DFT results

## a Si dangling bond (backed by three C) near the interface of nitrided SiO2 on the polar faces of 4H-SiC, 0.7 Å into the 4H-SiC from interface 1, the Si face, (0001), of 4H-SiC against nitrided SiO2
HSE06 results
remark: one site in one model
net magnetic moment (spin only) in charge state -1: 0.00 Bohr magnetons
minimum bond length at the Si atom (Si–C bond), charge state -1: 2.003 Å
IAO charge of the Si atom, charge state -1: 0.25 e

## epitaxial Nb strained to the in-plane lattice of W(110), 1 ML
r2SCAN+rVV10 results
electron work function: 4.71 eV
shortest bond from the contact layer to a substrate W atom: 2.76 Å
QTAIM (Bader) charge per atom of the first layer: 0.17 e
surface-layer spin moment per atom, magnitude, from Hirshfeld analysis: 0.00 Bohr magnetons
top-layer d-band center, εd − EF: 0.80 eV

## low-density amorphous structure of InGaZnO4 at 5.53 grams per cubic centimetre, O atom (neighbours Ga at 1.82 Å (which has 4 O), Zn at 1.96 Å (4 O), In at 2.05 Å (5 O); 3.49 Å from the defect) at an O vacancy holding one H (charge +1; as H on metal; the missing O was bonded to 1 Ga and 2 Zn; nearest metals Ga at 1.7 Å, Zn at 1.8 Å, Zn at 2.4 Å, Zn at 3.3 Å and Zn at 3.4 Å)
HSE06 ΔSCF on r2SCAN geometries results
remark: not checked against measurements; a learned potential made the glass; without the cell's charged background, about 0.2 eV higher per unit of positive charge
O 1s XPS binding energy shift vs. the mean over O atoms in the defect-free film: 0.00 eV

## monoclinic HfO2 (space group P21/c), Y on Hf's site next to a vacancy of O, charge 0, spin 1/2, on the O site with 3 Hf at a mean 2.08 Å, about C1 symmetry, nucleus: Hf with 6 O at 2.03 to 2.22 Å, with the most spin
HSE06 results
remark: hardly checked against measurements for such a metal; the orbital term is left out, and may be large; the isotropic part lacks core polarization
isotropic component of the ¹⁷⁷Hf hyperfine tensor: 173 MHz
axial hyperfine constant b of hafnium-177 with A∥ = a + 2b: 14.1 MHz

## transition state of the gas-phase addition Ta((CH3)3CN)(N(CH3)2)3 + BH3 → TaH(BH2NC(CH3)3)(N(CH3)2)3, elementary reaction 2 of 2 in the spin-singlet route
ωB97X-D3(BJ) results
unsigned imaginary frequency νi: 201 cm-1
r(Ta–B) for the extra bond linking the two reactants: 2.43 Å
Mayer bond index of the additional Ta–B bond joining the two reactants: 0.32
r(Ta–H) for the extra bond linking the two reactants: 2.30 Å
Mayer bond index of the additional Ta–H bond joining the two reactants: 0.15
Hirshfeld charge of the first reactant fragment: 0.13 e

## bare Pnma-NiSi(010) (shortest cell edge along b), surface Si atom (bonded to 4 Ni and Si, and to C of the adsorbate; 0.1 Å above the adsorbate-free surface's top heavy atom) beside intact adsorbed CF, surface coverage 0.89 nm⁻²
RPBE ΔSCF on r2SCAN+rVV10 geometries results
remark: its lab check passed, but had no case like this; the thin slab distorts; the surface is metastable, as it has a lower form; a bond of the surface opens
Si 2p3/2 core-level binding energy (CLBE, Fermi-level reference, aligned to one measured peak): 99.32 eV
ΔBE(Si 2p3/2) vs. the substrate peak: -0.35 eV

## *CCH2CH2C → *CCH2CHC + *H over Ir(211)
harmonic transition-state theory on rev-vdW-DF2 results
remark: this method missed its lab check on barriers
log10(kf/s⁻¹) at 200 °C: 4.4
log10(kf/s⁻¹) at 300 °C: 6.0
log10(kf/s⁻¹) at 400 °C: 7.0
log10 of the reverse rate constant in s⁻¹ at 300 °C, per site at unit coverages: 4.0

## Ag (space group Fm-3m), O diffusing interstitially, path: the lowest for long-range travel
RPBE results
remark: a doubtful electronic state
migration energy: 0.38 eV

## hydrogenated amorphous silicon nitride (SiN:H) with 20% H (modelled as Si44N62H26), one NH3 molecule, at one cell's bottleneck, in a ring of 6 Si and 6 N atoms, centred 2.03 Å from the nearest atom of the undisturbed glass, closest contact H to N 1.49 Å, at the transition state
r2SCAN+rVV10 results
remark: the glass is a bond-switching model; for the intact gas, which may also react with the glass; a lower path may be missing
maximum guest harmonic frequency in the frozen-host approximation: 3480 cm-1
harmonic vibrational frequency of the guest's 2nd highest mode with the glass atoms frozen: 3210 cm-1
3rd highest harmonic frequency from the guest-only partial Hessian: 2850 cm-1
4th highest harmonic normal-mode frequency of the gas species with the glass network fixed: 1670 cm-1
5th highest harmonic normal-mode frequency of the gas species with the glass network fixed: 1630 cm-1
6th highest harmonic normal-mode frequency of the gas species with the glass network fixed: 1360 cm-1

## 5-layer MoSe2 van der Waals homostructure with an AbA/BcB/CaC/AbA/BcB stacking pattern, site letters run upward through the stack, cations lowercase and anions uppercase
r2SCAN+rVV10 results
van der Waals gap between the facing atomic planes of layers 1 and 2 from the bottom: 3.250 Å
van der Waals gap between the facing atomic planes of layers 2 and 3 from the bottom: 3.244 Å
van der Waals gap between the facing atomic planes of layers 3 and 4 from the bottom: 3.244 Å
van der Waals gap between the facing atomic planes of layers 4 and 5 from the bottom: 3.250 Å

## gas-phase dissociative ionization e⁻ + InMe2(NEtMe) → InMe2⁺ + NEtMe + 2 e⁻
PBE0-D3(BJ)//ωB97X-D3(BJ) results
remark: not checked against measurements
Eth (thermochemical, 0 K): 8.32 eV

## a-SiO2 (4.1 OH/nm²), band of the bend of OH bonded to Si (mixed with the Si-O stretch of OH bonded to Si; motion of the slab's own bonds; the 2nd highest in wavenumber of 4 such; one mode per cell) at the reacting site before the step O-H* + SiMe3(NMe2) → O-SiMe2(NMe2)* + CH4, computational cell 1.5 nm² in area
rev-vdW-DF2 results
remark: not checked against measurements; one small patch, and a learned potential made the glass
integrated IR absorption intensity per cell, polarised along the surface normal: 0.0 km/mol

## D022-TiGa3, r2SCAN-optimized geometry
r2SCAN results
resistivity–mean free path product for transport along a, constant-λ approximation: 14.0 ×10⁻¹⁶ Ω m²
product of bulk resistivity and electron mean free path for current along c, with constant mean free path: 15.1 ×10⁻¹⁶ Ω m²
ρλ product (constant mean free path, from the direction-averaged conductivity): 14.3 ×10⁻¹⁶ Ω m²

## gaseous Al(O2CH)2, name: bis(formato)aluminium
ωB97X-D3(BJ) results
ZPE correction: 1.340 eV

## diamond cubic Si (space group Fd-3m), B substitutional complexed with C in an interstitial position, lowest-energy configuration for each charge state
HSE06 results
(+1/0) charge transition level above the VBM at -1.5% hydrostatic volume change: 0.145 eV
(+1/0) charge transition level above the VBM at +1.5% hydrostatic volume change: 0.113 eV
thermodynamic transition level (+1/0) relative to the valence band maximum, uniaxial stress along [110] giving -1% strain, energetically preferred orientation: 0.024 eV
thermodynamic transition level (+1/0) relative to the valence band maximum, uniaxial stress along [110] giving +1% strain, energetically preferred orientation: 0.106 eV

## CHCHC* + CH* formation from CHCHCHC* on the (210) plane of TiSi with a terminating Si layer (unit cell edges b < c < a)
harmonic transition-state theory on rev-vdW-DF2 results
remark: this method missed its lab check on barriers
log10(kf/s⁻¹) at 200 °C: -3.8
log10(kf/s⁻¹) at 300 °C: -0.8
log10(kf/s⁻¹) at 400 °C: 1.3
log10 of the reverse rate constant in s⁻¹ at 300 °C, per site at unit coverages: 3.0